Simulation summary

MgTa2O6 (magnesium ditantalate) (P42/mnm, No. 136), Pt atom occupying a Mg lattice site (Pt_Mg), 1 out of 4 | SG4 | substitution energy E_sub: 7.00 eV
Na2RbCsSe2 (P4mm, No. 99), Sr atom occupying a Na lattice site (Sr_Na), 1 out of 8 | r2SCAN | substitution energy E_sub: 0.47 eV
Rh7Ir (Fm-3m, No. 225), Ni atom occupying an Ir lattice site (Ni_Ir), 1 out of 4 | optB88-vdW (remark: doubtful: it includes the strain energy of another functional's geometry) | substitution energy E_sub: 0.13 eV
Zr3C2S (P63/mmc, No. 194), Si atom occupying a C lattice site (Si_C), 1 out of 16 | r2SCAN+SOC | substitution energy E_sub: 2.52 eV